DFT results

compound  symmetry  theory  result
CoRhSe<sub>4</sub>  #10  r²SCAN+rVV10  exfoliation energy 41.9 meV/Å²; exfoliation energy 153 meV/atom; exfoliation energy without relaxing the layer 51.2 meV/Å²; layer states at Fermi level 0.80 per eV per atom; layer work function 5.71 eV
C<sub>8</sub>H<sub>8</sub>CoN<sub>4</sub>O<sub>2</sub>S<sub>2</sub>  #14  r²SCAN+rVV10  exfoliation energy 13.8 meV/Å²; exfoliation energy 21 meV/atom; layer ionisation energy 4.93 eV; layer electron affinity 3.58 eV; layer thickness between outermost nuclei 6.44 Å
BaLaIr  P-3m1  r²SCAN+rVV10  exfoliation energy 23.0 meV/Å²; exfoliation energy 71 meV/atom; exfoliation energy from a better stacking 29.4 meV/Å²; layer states at Fermi level 0.61 per eV per atom; layer work function 2.45 eV
TaSeS  #160  r²SCAN+rVV10  exfoliation energy 22.9 meV/Å²; exfoliation energy 76 meV/atom; layer states at Fermi level 0.52 per eV per atom; layer step in vacuum level 0.22 eV; layer net moment 0.71 μB per formula unit
Mg<sub>2</sub>VBr<sub>6</sub>  #162  r²SCAN+U+rVV10  exfoliation energy 12.2 meV/Å²; exfoliation energy 51 meV/atom; layer ionisation energy 6.15 eV; layer electron affinity 2.69 eV
NiVTe<sub>4</sub>  #12  r²SCAN+rVV10  exfoliation energy 26.7 meV/Å²; exfoliation energy 112 meV/atom; exfoliation energy without relaxing the layer 32.6 meV/Å²; exfoliation energy from a better stacking 28.6 meV/Å²; layer states at Fermi level 0.53 per eV per atom
B2TeO5  C2/c  r²SCAN+rVV10  exfoliation energy 16.2 meV/Å²; exfoliation energy 46 meV/atom; layer ionisation energy 7.73 eV
Ni<sub>2</sub>CuBi<sub>4</sub>  #63  r²SCAN+rVV10  exfoliation energy 36.7 meV/Å²; exfoliation energy 131 meV/atom; layer states at Fermi level 0.31 per eV per atom; layer work function 4.06 eV; layer thickness between outermost nuclei 3.29 Å
SrBiBSe<sub>4</sub>  #12  r²SCAN+rVV10  exfoliation energy 22.8 meV/Å²; exfoliation energy 78 meV/atom; exfoliation energy without relaxing the layer 31.9 meV/Å²; exfoliation energy from a better stacking 23.6 meV/Å²
C16H12MnN2O4  P-1  r²SCAN+rVV10  exfoliation energy 15.5 meV/Å²; exfoliation energy 20 meV/atom; layer ionisation energy 3.83 eV; layer electron affinity 2.69 eV
Sr3Fe2O5Br2  I4/mmm  r²SCAN+U+rVV10  exfoliation energy 20.1 meV/Å²; exfoliation energy 26 meV/atom; layer ionisation energy 6.43 eV; layer electron affinity 3.79 eV
Y4PS  C2/m  r²SCAN+rVV10  exfoliation energy 130.9 meV/Å²; exfoliation energy 558 meV/atom; layer states at Fermi level 0.70 per eV per atom; layer work function 3.42 eV; layer thickness between outermost nuclei 3.13 Å
Zr<sub>5</sub>As<sub>2</sub>Te<sub>4</sub>  #166  r²SCAN+rVV10  exfoliation energy 23.6 meV/Å²; exfoliation energy 28 meV/atom; layer states at Fermi level 0.28 per eV per atom; layer work function 5.17 eV; layer thickness between outermost nuclei 17.34 Å
Na<sub>2</sub>Mg(SO<sub>3</sub>)<sub>2</sub>·2H<sub>2</sub>O  #2  r²SCAN+rVV10  exfoliation energy 32.8 meV/Å²; exfoliation energy 55 meV/atom; layer ionisation energy 5.80 eV; layer electron affinity 0.74 eV
C<sub>10</sub>H<sub>11</sub>NO<sub>8</sub>Zn  #4  r²SCAN+rVV10  exfoliation energy 56.6 meV/Å²; exfoliation energy 43 meV/atom; exfoliation energy without relaxing the layer 77.9 meV/Å²; layer ionisation energy 6.94 eV
C<sub>8</sub>H<sub>8</sub>BiCl<sub>3</sub>N<sub>4</sub>  #2  r²SCAN+rVV10  exfoliation energy 20.9 meV/Å²; exfoliation energy 30 meV/atom; layer ionisation energy 6.47 eV